Computed values

Within r²SCAN+rVV10, Cs4RbNaSb2 (P-6m2) is found to have a hole mass (in the ab plane) of 2.6 m_e and a hole mass (along c) of 8.1 m_e.

Within r²SCAN+rVV10, Tl2PmYSe4 (P2/m) is found to have a hole mass (normal to the ab plane) of 0.17 m_e, a hole mass (along b) of 0.41 m_e and a hole mass (along a) of 0.41 m_e.